Task: estimate the RPBE//rev-vdW-DF2 result for CH3C(O)2CHC(CH)O on Rh(100) (remark: the same calculation in rev-vdW-DF2 missed its lab check).
Answer: formation energy taking CH4(g), H2O(g) and H2(g) as reference states 8.18 eV